1. pair of neutral Cd and Ba atoms in vacuum, vs. Ecm, classical scattering on the repulsive part of V(r), lowest state found: scalar-relativistic Hartree-Fock (remark: not checked against measurements) σm at 100 eV 5.78 Å², σm at 300 eV 3.67 Å², σm at 1000 eV 2.10 Å², σm at 3000 eV 1.12 Å²
2. hexagonal ruthenium (Ru) [P63/mmc, #194], [10-10] tensile deformation with full transverse and shear relaxation: RPBE σ_true (tension, ε = 15%) 36.1 GPa, σ_true (tension, ε = 16.2%) 36.2 GPa, σ_true (tension, ε = 17.5%) 36.0 GPa, σ_true (tension, ε = 20%) 34.7 GPa
3. Si(001)-2×1 with adsorbed H on all spectator sites, band of the Sb-H stretch of SbH2 bonded to Ge (2 modes per cell) at the reacting site after the step SbH3(g) → SbH2* + H* (at the two atoms of one dimer (bare Ge and bare Ge)), 2.4 nm² surface cell: r²SCAN+rVV10 (remark: the product may have lower forms) harmonic vibrational frequency of the band's lowest mode 1927 cm^-1, harmonic frequency ω of the band's highest-frequency mode 1933 cm^-1
4. (100) facet of LiF, reaction Li* + F* + CH3OH(g) → Li vacancy + Li(OCH3)(g) + HF(g) at a top Li atom (originally bonded to 5 F), 1.18 nm² supercell: ωB97M-V//r²SCAN+rVV10 (remark: r2SCAN+rVV10 missed its lab check on which materials etch) ΔE_overall per atom removed 4.80 eV
5. SiHCl(ads) → SiCl(ads) + H(ads) on the Rh(211) surface: harmonic transition-state theory on optB88-vdW//rev-vdW-DF2 (remark: the same calculation in rev-vdW-DF2 missed its lab check on barriers) log10 kf(200 °C) in s⁻¹ 11.4, log10 kf(300 °C) in s⁻¹ 11.7, log10 kf(400 °C) in s⁻¹ 11.9, common logarithm of the rate constant of the back reaction in s⁻¹ per site, at 300 °C and unit coverages 0.6
6. clean NiSi(010) (Pnma setting, b the shortest axis), surface Si atom (bonded to 4 Ni, and to C of the adsorbate; 0.1 Å above the adsorbate-free surface's top heavy atom) beside intact adsorbed CF, surface concentration Γ = 0.89 nm⁻²: RPBE ΔSCF on r²SCAN+rVV10 geometries (remark: its lab check passed, but had no case like this; the thin slab distorts; the surface is metastable, as it has a lower form; a bond of the surface opens) Si 2p3/2 binding energy (referenced to the Fermi level, calibrated to one measured line) 99.27 eV, Si 2p3/2 core-level shift with respect to the substrate line -0.41 eV
7. wurtzite AlN [P63mc], O on N's site next to interstitial N, in its lowest form at each charge: DD-r²SCAN (remark: not checked against measurements) relaxation volume ΔV_rel of the 0 charge state 9.2 Å³, slope of the defect formation energy versus biaxial strain in the (001) plane (tensile positive) for charge state 0 -99 meV/%, lowest slope of formation energy vs. tensile strain among defect orientations, uniaxial stress along [100], charge 0 -51 meV/%, dE_f/dε for uniaxial stress ∥ [100] (ε > 0 in tension, q = 0, max. over orientations) -3 meV/%
8. tetragonal Ti2CN [I41/amd, #141], H bound to the N vacancy, H coordinated by 6 Ti: r2SCAN (remark: not checked against measurements) ZPE-uncorrected E_bind(H_i–vacancy) with attraction taken as positive 2.19 eV, ZPE-corrected binding energy of interstitial hydrogen to the vacancy (positive for attraction) 2.35 eV
9. monoclinic (P21/c) ZrO2 with Cd on 9.38% of the cation sites and compensating vacancies on 4.69% of the O sites, stress-free, one quasi-random Zr29Cd3O61 cell: PBEsol (remark: not checked against measurements) minimum pseudocubic lattice parameter 5.159 Å, bpc (apc ≤ bpc ≤ cpc) 5.181 Å, long-axis lattice parameter of the pseudocubic cell 5.313 Å
10. Zr:HfO2 (monoclinic P21/c, 75% cation substitution, adjacent cation planes ⊥ polar-phase a axis filled in sequence), fully relaxed Zr24Hf8O64 supercell: HSE06 on r²SCAN+rVV10 geometries computed band-gap energy (counting any defect levels) 5.26 eV
11. reaction of Si(NH2)3–NHBH2 (model compound for SiBN) with HF and the H3O⁺ ion that cleaves the Si–N linkage in water, with 3 extra water molecules treated explicitly, 1 mol L⁻¹ preassembled etchant, via an associative pathway: ωB97M-V/SMD//B3LYP-D4 (remark: this method missed its lab check; the change with temperature is unreliable; probably overstates the barrier, as another protonated group would leave first; ωB97M-V's Si-N barriers are far below those from measured etch rates) ΔG‡(80 °C, largest rise from reactants or any earlier minimum) 118.7 kJ mol⁻¹, log10(k_Eyring/s⁻¹) per bond at 80 °C with 1 mol/L pre-associated etchant -4.7
12. pair of neutral Mg and La atoms in vacuum, head-on approach along the lowest potential curve found, at the stated c.m. energy: scalar-relativistic MP2 (remark: not checked against measurements; less sure, as one determinant describes the pair poorly) r_min at 1 eV 2.497 Å
13. tungsten disilicide (WSi2), (1 1 -1) face, C11b structure, unreconstructed, vicinal to (110), second lowest-energy edge termination in PBEsol at midway chemical potentials, whose least coordinated atom is Si with 5 neighbours, stoichiometric: r²SCAN+rVV10 on rescaled PBEsol geometries (remark: not checked against measurements) surface energy 2.83 J/m^2
14. transition state of the gas-phase protolysis Rh(acac)(cod) + HI → Rh(cod)I + Hacac, singlet path; Hacac: acetylacetone (enol), acac: acetylacetonate, cod: 1,5-cyclooctadiene: ωB97X-D3(BJ) H···O separation in the nascent bond 1.13 Å, BO_Mayer(H–O) of the forming bond 0.51
15. gas-phase reaction Ru(cymene)(tmm) → Ru(cymene) + tmm, cymene: p-cymene, tmm: trimethylenemethane: a collision-limit estimate on ωB97M(2)//PBE0-D3(BJ) with Lindemann falloff (remark: not checked against measurements; far from the other functionals; a species has a lower, rearranged form) log10 of the upper-bound first-order rate constant (s⁻¹) at 300 °C under 100 Pa of N2 -29.7
16. dissociative electron capture by gaseous CClBr2I to give CClBr2 + I⁻: B2GP-PLYP-D3(BJ)//ωB97X-D3(BJ) (remark: not checked against measurements) thermodynamic threshold (T = 0 K) -1.25 eV
17. wurtzite zinc oxide, pair made of an interstitial H atom and a Cu-for-Zn substitution (H(i)–Cu(Zn)), charge +1, spin 1/2, about Cs symmetry, nucleus: Zn with 4 O at 1.96 to 1.98 Å, 3.37 Å from the atom with the most spin, mean of 2 alike: r²SCAN on HSE06 geometries (remark: the isotropic part lacks core polarization) isotropic part of the zinc-67 hyperfine coupling -2.29 MHz, ⁶⁷Zn dipolar hyperfine coupling T (A∥ = a_iso + 2T) 0.36 MHz
18. a-SiO2 functionalized with OH at 4.1 groups/nm², Si atom (in C4H12NSi; bonded to N and 2 C, and to O of the surface) of the adsorbed product of the step O-H* + SiMe2(NMe2)2 → O-SiMe2(NMe2)* + HNMe2, surface concentration Γ = 0.69 nm⁻²: r²SCAN ΔSCF on r²SCAN+rVV10 geometries (remark: not checked against measurements; one small patch, and a learned potential made the glass; the surface is metastable, as it has a lower form; the product may have lower forms) Si 2p3/2 binding energy shift with respect to Si bound to 2 N and 2 C in gas-phase bis(dimethylamino)dimethylsilane 1.21 eV, initial-state part of the Si 2p3/2 shift (relative to Si bonded to 2 N and 2 C in gaseous SiMe2(NMe2)2) 1.62 eV, final-state (screening) part of the Si 2p3/2 shift (relative to Si bonded to 2 N and 2 C in gaseous SiMe2(NMe2)2) -0.41 eV
19. the gas-phase ion-pair formation e⁻ + SiHMe2Cl → SiHMeCl⁺ + CH3⁻ + e⁻: PBE0-D3(BJ)//ωB97X-D3(BJ) (remark: not checked against measurements) thermodynamic threshold (T = 0 K) 11.17 eV
20. the gas-phase dissociative electron attachment e⁻ + Nb(OH)4 → Nb(OH)3 + OH⁻: B2GP-PLYP-D3(BJ)//ωB97X-D3(BJ) (remark: not checked against measurements; a ground state's spin is unsure) thermodynamic threshold (T = 0 K) 2.73 eV
21. interstitial O in amorphous In-Ga oxide (In:Ga = 2:1), at a site where it rests at charge 0 as a peroxide ion, with O bonded to Ga at 2.03 Å, In at 2.17 Å, In at 2.58 Å, and O bonded to Ga at 2.13 Å, In at 2.23 Å, Fermi level at the conduction band minimum, against ½O2: DD-PBE0 (remark: a learned potential made the glass; not checked against measurements, and a related check on crystals missed; a single hole may be bound too weakly; one site in one model) formation energy of the defect in the -1 charge state 0.62 eV
22. free-standing monolayer GaS: HSE06 (remark: such values missed their lab check) EV relative to E_vac -6.78 eV
23. hexagonal tungsten carbide (WC) [P-6m2, #187], sodium impurity atoms dissolved, chemical potentials bounded by the elemental phases or spontaneous vacancy formation, competing compounds not considered: RPBE on r²SCAN geometries (remark: not checked against measurements) equilibrium activation energy for diffusion by the interstitial mechanism, relative to its most stable site (W-rich limit) 7.08 eV, equilibrium activation energy for diffusion by the interstitial mechanism, relative to its most stable site (C-rich limit) 7.49 eV
24. vacant Al site on the Al-terminated (11-1) facet of CuAl in the C2/m structure, most favorable surface distortion found within the unreconstructed surface's cell, bulk β = 125°: PBEsol + transition-state theory with r²SCAN vibrations (remark: the same calculation in r2SCAN missed its lab check on pure metals' adatoms; this form of the face wouldn't be stable in equilibrium; the path runs obliquely to this direction) log10[Dd (cm²/s)] across [1-10] at T = 300 °C -8.6, log10 of the surface mass-transport diffusivity δD (cm³/s) at 100 °C across [1-10], stoichiometric crystal -24.2, log10 of the surface mass-transport diffusivity δD (cm³/s) at 300 °C across [1-10], stoichiometric crystal -19.1, log10 of the surface mass-transport diffusivity δD (cm³/s) at 400 °C across [1-10], stoichiometric crystal -17.7
25. W(CO)6 adsorbed on bare cubic TaN(100), distorted, coverage 0.65 per nm², intact: r²SCAN+rVV10 (remark: a lower magnetic state wasn't used; the thin slab distorts; the surface is metastable, as it has a lower form) net Bader charge of the adsorbate -2.51 e, adsorption-induced work function change 0.90 eV
26. *CH3NH → *CH3N + *H on t-MoSi2(112) (tetragonal phase, Si-terminated): rev-vdW-DF2 (remark: this method missed its lab check) reaction barrier measured from the adsorbed reactant 1.58 eV
27. cod adlayer on Pt(111), 1.29 nm² cell, cod: 1,5-cyclooctadiene: RPBE//rev-vdW-DF2 (remark: not checked against measurements) mean energy of adsorption per adsorbed species at 0.8 nm⁻² (more negative = stronger binding, zero = unbound) -0.20 eV, mean energy of adsorption per adsorbed species at 1.6 nm⁻² (more negative = stronger binding, zero = unbound) 0.19 eV, mean energy of adsorption per adsorbed species at 2.3 nm⁻² (more negative = stronger binding, zero = unbound) 0.16 eV, mean energy of adsorption per adsorbed species at 3.1 nm⁻² (more negative = stronger binding, zero = unbound) 0.05 eV
28. low-density amorphous InGaZnO4 (5.53 g/cm³), In atom (with a share of the trapped electrons; neighbours O at 2.15, 2.21 and 2.26 Å; nearest metal Zn at 3.05 Å; 1.56 Å from the defect) at an O vacancy (charge 0; the missing O was bonded to 2 In and 1 Zn; nearest metals In at 1.6 Å, In at 1.9 Å, Zn at 3.4 Å, Zn at 3.4 Å and Zn at 3.5 Å): r2SCAN (remark: a learned potential made the glass) change in s-orbital occupation in the atomic sphere relative to the same atom in the defect-free structure 0.20
29. Mo(110) + 0.5 ML O (2×1, 3-fold hollow) + 10.7 Cl(ads) per nm², 1.12 nm² supercell: r²SCAN+rVV10 (remark: a rebuilt layer, which a real surface needn't reach) pre-modification mean Bader charge, lifted surface Mo bonded to 4 added Cl 0.37 e, mean Bader charge on the modified surface, lifted Mo bonded to 4 added Cl 1.81 e, mean length of the intact back bonds to Mo, O before the modification (lifted surface Mo bonded to 4 Cl of the added atoms) 2.532 Å, mean length of the intact back bonds to Mo, O after the modification (lifted surface Mo bonded to 4 Cl of the added atoms) 2.606 Å
30. borophosphosilicate glass with three B and two P to 14 Si (modelled as Si28B6P4O75), reaction B-O + H2 → B-H + H-O of one molecule with one B-O bond, at one 1.35 Å bond picked for a low transition state, with the attacked B bonded to 3 O, and the leaving O to 1 B and 1 Si at an angle of 134° to the bond: r²SCAN+rVV10 (remark: the glass is a bond-switching model; the highest of 2 saddles; the attacked bond doesn't fully break) zero-point correction to ETS, with the free gas and the empty glass as reference 0.13 eV
31. zincblende Si0.5Ge0.5, migration of the Ta interstitial, an ordered alloy, path: the lowest for long-range travel, charge +1: r2SCAN (remark: not checked against measurements) barrier height for migration 2.01 eV, activation volume for migration (positive when the barrier increases with pressure) 14.5 Å³, lowest slope of migration energy vs. tensile biaxial strain in the (001) plane among hop orientations -103 meV/%, dE_m/dε for in-plane biaxial strain, (001) plane (ε > 0 in tension, max. over orientations) -98 meV/%, smallest signed change in migration barrier per unit tensile strain over all orientations, uniaxial stress along [110] -85 meV/%, largest (most positive) strain coefficient of the migration energy among orientations, under uniaxial tension along [110] -14 meV/%
32. amorphous In-Ga-Zn oxide (In:Ga:Zn = 4:2:3), 24 Zn atoms, defect-free, quenched sample 4: r2SCAN (remark: not checked against measurements; a learned potential made the glass) mean initial-state 1s binding energy of the 20 Zn atoms bound to 4 O minus that of all Zn atoms 0.06 eV, mean initial-state 1s binding energy of the 4 Zn atoms bound to 5 O minus that of all Zn atoms -0.29 eV